First-principles data

Within PBE0-D3(BJ)/SMD//B3LYP-D4 with no outer waters, the aqueous half-reaction [MoO3F(H2O)]⁻ + H⁺ + e⁻ ⇌ [MoOF(OH)3]⁻ (remark: the same calculation in ωB97M-V/SMD missed its lab check; the method's mean absolute error on like measurements is 0.38 V) is found to have a standard electrode potential vs SHE of 0.11 V.
orthorhombic ZnNi2La2 (Immm, orthorhombic) (relaxed using the r2SCAN functional, a the shortest axis and c the longest) was studied in HSE06 + Boltzmann transport with a constant mean free path (remark: not checked against measurements), where its three-axis average of the transverse orbital MR at a field-mean free path product of 100 T nm equals 2.3 %, its three-axis average of the transverse orbital MR at a field-mean free path product of 1000 T nm equals 58 %, its orbital Δρ∥/ρ0 averaged over three axes at Bℓ = 100 T·nm equals 0.91 % and its orbital Δρ∥/ρ0 averaged over three axes at Bℓ = 1000 T·nm equals 22 %.
the reaction Rh(EtCp)(chd)* → Rh(cyclo[C(CHCH3)CHCHCHCH])(chd)* + H* on Rh(211) (chd: 1,3-cyclohexadiene) was studied in harmonic transition-state theory on rev-vdW-DF2 (remark: this method missed its lab check on barriers), where its lg(k_fwd/s⁻¹) at 200 °C equals 6.6, its lg(k_fwd/s⁻¹) at 300 °C equals 7.8, its lg(k_fwd/s⁻¹) at 400 °C equals 8.6, its log₁₀(k_−1/s⁻¹), reverse step, per site with θ = 1 for each reacting adsorbate, T = 300 °C equals -4.5 and its log10 of the probability of reaction per surface impingement from the gas at 300 °C equals 0.0.
Within B2GP-PLYP-D3(BJ)//ωB97X-D3(BJ), the polar dissociation of an isolated Mo(CO)3 molecule to Mo(CO)2⁻ and CO⁺ by electron impact (remark: not checked against measurements) is found to have a reaction threshold energy from thermochemistry at 0 K of 15.44 eV.
Within r²SCAN, an O atom (bonded to 1 In, 1 Ga and 1 Zn; 3.63 Å from the defect) at interstitial H (charge -1; as a hydroxyl; nearest metals Ga at 2.5 Å, Zn at 2.5 Å, In at 2.6 Å, In at 2.6 Å and Zn at 3.3 Å) in non-crystalline InGaZnO4 formed by cooling at 3 kelvin per picosecond (remark: such values missed their lab check; a learned potential made the glass; it may ionize in a larger cell; metals trap two of the electrons, and in HSE06 such forms are almost never as stable as charge +1) is found to have a C_Q(¹⁷O) of 4.98 MHz and an asymmetry parameter of the nuclear quadrupole interaction of 0.26.
a short-circuited Pt(001)/PbTiO3(001)/Pt(001) capacitor with a tetragonal P4mm film (17 cation planes thick, ending in TiO2, fcc Pt strained to fit the film, abrupt single-domain model, with Sn in place of all the outermost cations at its top interface, polarized away from the top interface, planes counted from the interface that the polarization points away from) was studied in r2SCAN+rVV10 (remark: not checked against measurements), where its local density of states at the Fermi energy in cation plane 1 equals 0.028 per eV per cation, its local density of states at the Fermi energy in cation plane 2 equals 0.0053 per eV per cation, its local density of states at the Fermi energy in cation plane 3 equals 0.0021 per eV per cation, its local density of states at the Fermi energy in cation plane 4 equals 9.5e-05 per eV per cation, its local density of states at the Fermi energy in cation plane 5 equals 5.6e-05 per eV per cation and its local density of states at the Fermi energy in cation plane 6 equals 8.9e-06 per eV per cation.
Within PBE0-D3(BJ) on r2SCAN+rVV10 geometries, the reaction Si-F + HCl → Si-Cl + HF of one molecule with one Si-F bond in fluorosilicate glass (SiOF) with 7% F (modelled as Si36F8O68) (at one 1.58 Å bond picked for a low product, with the attacked Si bonded to 1 F and 3 O, and the leaving F to 1 Si) (remark: not checked against measurements; the glass is a bond-switching model) is found to have an initial-state energy (molecule next to the bond) referenced to the free gas and the bare glass of -0.39 eV.
Within r2SCAN+rVV10//rev-vdW-DF2, the reaction Ru(tmm)(CO)2* → Ru(tmm)(CO)* + CO* on Al-terminated RuAl(100) (tmm: trimethylenemethane) (remark: the same calculation in rev-vdW-DF2 missed its lab check; a bond is so stretched that an adsorbate may be little more than its pieces; the barrier may be far too high, as the path may not begin at the reactant's lowest pose) is found to have an activation energy from the adsorbed reactant of 1.43 eV.
The reaction Zr(NMe2)2* + 2 F* → Zr vacancy + ZrF2(NMe2)2(g) at a top Zr atom (originally bonded to 6 F) on (100) face of β-ZrF4 (surface area of 1.54 nm² per cell) was studied in HSE06-D3(BJ)//r2SCAN+rVV10 (remark: not checked against measurements; a state may be metastable), where its energy change on desorption of the etch product equals 3.64 eV.
Cu_Si in zinc-blende SiGe (chemically ordered alloy, most stable configuration at every charge state) was studied in DD-r2SCAN (remark: the spin is unsure; not checked against measurements), where its relaxation volume ΔV_rel of the 0 charge state equals -1.0 Å3, its (dE_f/dε_∥)_min over orientations, (001) biaxial strain, tension positive, q = 0 equals 7 meV/%, its maximum dE_f/dε over defect orientations for biaxial tensile strain in the (001) plane, charge state 0 equals 7 meV/%, its strain derivative of the defect formation energy for uniaxial stress along [110] (tensile strain positive), charge state 0, minimum over defect orientations equals 3 meV/% and its maximum ∂E_form/∂ε over orientations, uniaxial tension along [110] with lateral relaxation, charge state 0 equals 3 meV/%.
tetragonal (P4mm) BaTiO3(001) sandwiched between SrO-terminated SrRuO3(001) electrodes under short-circuit conditions (17 cation layers, TiO2-terminated, -2% biaxial strain, cubic perovskite SrRuO3 strained to match the film, abrupt interfaces, single domain) was studied in PBEsol on r2SCAN+rVV10 geometries (remark: the same calculation in r2SCAN+rVV10 missed its lab check; sensitive to spin; a band edge is near the Fermi level in r2SCAN+rVV10, so carriers may spill into the film; includes any change in the interface's bonding), where its electron barrier with polarization pointing away from the electrode minus that with it pointing toward the electrode equals 1.10 eV.
The band of the Si-O stretch of O bonded to Mo and Si (mixed with the Mo-O stretch of O bonded to Mo and Si; bend of OH bonded to Si; one mode per cell) at the reacting site after the step O-H* + MoO2Cl2 → O-MoO2Cl* + HCl on fully passivated Si(100)-2×1 with one OH on each dimer atom along one side of the row and one H on each along the other (in-plane cell area of 1.2 nm²) was studied in rev-vdW-DF2 (remark: not checked against measurements; the product may have lower forms), where its absolute IR intensity A per cell (E-field perpendicular to the surface) equals 19 km/mol.
Within optB88-vdW//rev-vdW-DF2, the dissociation of adsorbed Ni(CO)4 into adsorbed Ni(CO)3 and CO on mixed Al/Ni-terminated NiAl(110) precovered with 12.8 aluminum atoms per nm² (in-plane cell area 0.94 nm²) (remark: the same calculation in rev-vdW-DF2 missed its lab check on clean surfaces' barriers; the surface itself rearranges; an adsorbed state may be short-lived; the saddle has no imaginary mode on a rigid slab) is found to have an activation energy from the adsorbed reactant of 0.50 eV.
cubic In2RuLi (Fm-3m, cubic) was studied in TASK (remark: not checked against measurements), where its total Fermi surface area, summed over both spins equals 31.0 Å⁻², its ⟨vF⟩ equals 8.02 ×10⁵ m/s and its N(EF) equals 0.452 states/(eV atom).
A Zn atom (bonded to 4 O; 3.90 Å from the defect) at an O vacancy (charge +2; the missing O was bonded to 4 Zn; nearest metals Zn at 2.4 Å, Zn at 2.5 Å, Zn at 2.5 Å, Zn at 2.7 Å and Zn at 3.6 Å) in non-crystalline Ga-Zn oxide of metal composition Ga:Zn = 1:5 was studied in HSE06 on r2SCAN geometries (remark: such values missed their lab check; a learned potential made the glass; the sign means little, as η is near 1), where its ⁶⁷Zn quadrupolar coupling constant C_Q equals 38.6 MHz.
The reaction Ni(NMe2)* + Cl* + HNMe2(g) → Ni(NMe2)2* + HCl(g) at a top Ni atom (originally bonded to 5 Cl) on (10-14) NiCl2 surface (surface area of 1.44 nm² per cell) was studied in r2SCAN+rVV10 (remark: not checked against measurements), where its ΔE of ligand uptake equals 0.90 eV.
Within r²SCAN, tetragonal WSi2 (tungsten disilicide) (I4/mmm, tetragonal) (C11b, tension ∥ [110], all other σij = 0) (remark: past the first instability in r2SCAN) is found to have an interatomic distance of the most elongated W-Si neighbor pair at 12.5% strain in tension of 2.853 angstrom, an interatomic distance of the most elongated W-Si neighbor pair at 15% strain in tension of 2.903 angstrom, an interatomic distance of the most elongated W-Si neighbor pair at 17.5% strain in tension of 2.954 angstrom, an interatomic distance of the most elongated W-Si neighbor pair at 20% strain in tension of 3.006 angstrom, an interatomic distance of the most elongated W-Si neighbor pair at 22.5% strain in tension of 3.058 angstrom and an interatomic distance of the most elongated W-Si neighbor pair at 25% strain in tension of 3.110 angstrom.
Within PBEsol on HSE06 geometries, Cl on O's site in monoclinic ZrO2 (P21/c) (charge 0, spin 1/2, on the O site with 3 Zr at a mean 2.09 Å, about C1 symmetry, nucleus: Zr with 7 O at 2.06 to 2.30 Å, 3.3 Å from the atom with the most spin) (remark: hardly checked against measurements for such a metal; the orbital term is left out, and may be large; the isotropic part lacks core polarization) is found to have a ⁹¹Zr dipolar hyperfine term T (A∥ = a_iso + 2T) of -1.00 MHz.
Within ωB97X-D3(BJ), gaseous Nb(NtBu)(OH)⁺ (doublet, cation of: (tert-butylimido)(hydroxo)niobium) is found to have a charge on the Nb atom from Hirshfeld population analysis (HPA) of 1.08 e, a Hirshfeld charge on the NtBu ligand of 0.00 e, a net Hirshfeld charge of the hydroxide ligand of -0.08 e, a Hirshfeld spin on Nb of 1.02, a Hirshfeld spin population summed over the atoms of the tert-butylimido (NtBu) ligand of -0.03 and an unpaired spin population on the hydroxyl ligand from Hirshfeld analysis of 0.01.
polar orthorhombic (Pca21) ZrO2 with Ca on 3.12% of the cation sites and compensating vacancies on 1.56% of the O sites ((111) film at +2% biaxial strain, one quasi-random Zr31CaO63 cell, uniform polarization reversal with oxygen crossing the cation planes, through Pbcm) was studied in r2SCAN+rVV10 (remark: not checked against measurements), where its switching barrier Eb equals 141.9 meV per formula unit, its energy difference between the reversed and initial states at fixed dopant positions equals -1.0 meV per formula unit, its Ps = ΔP/2 along the c axis equals 69.5 μC cm⁻² and its out-of-plane component of the spontaneous polarization (Ps) equals 39.5 μC cm⁻².
the gas-phase dissociative electron attachment e⁻ + MoCp2(NH2)2 → MoCp2(NH2) + NH2⁻ was studied in r2SCAN-D4//ωB97X-D3(BJ) (remark: not checked against measurements), where its reaction threshold energy from thermochemistry at 0 K equals 1.48 eV.
a fully strained (unrelaxed in-plane) epitaxial W layer on Ir(100) was studied in PBEsol (remark: the same calculation in r2SCAN+rVV10 missed its lab check on wetting), where its energy change per atom on transferring metal from its unstrained bulk to monolayer 1 (negative when it wets) equals 0.24 eV, its ΔE per atom for adding monolayer 2 from unstrained bulk metal equals 0.06 eV, its ΔE per atom for adding monolayer 3 from unstrained bulk metal equals 0.49 eV, its Δγ for the first monolayer, bulk-metal reference equals 0.52 J/m², its monolayer binding energy per adatom, relative to atoms in vacuum, for the first ML (> 0 if bound) equals 8.91 eV and its burial energy per atom of the first monolayer, below the substrate's top layer equals -1.06 eV.
Within r2SCAN+rVV10, wurtzite AlN with In on 25% of the cation sites, with the dopants filling adjacent basal planes in turn (stress-free, Al36In12N48 cell) is found to have an average QTAIM atomic charge of In of 1.53 e, an average QTAIM atomic charge of Al of 2.49 e and an average QTAIM atomic charge of N of -2.25 e.
Within HSE06 on r2SCAN+rVV10 geometries, polar orthorhombic (Pca21) HfO2 with Ce on 12.5% of the cation sites (stress-free, one quasi-random Hf28Ce4O64 cell) (remark: not checked against measurements) is found to have a computed band-gap energy (counting any defect levels) of 3.89 eV.